DFT results

Calculations on TiRuAl (Cmcm) with TM (remark: doubtful: it includes the strain energy of another functional's geometry) yield a formation energy of -0.52 eV per atom.

Calculations on Ir4Se3SF4 (R3m, no. 160) with PET-MAD-S 1.6+D3(BJ) (machine-learned potential) yield an atomic volume of 17.1 Å3/atom.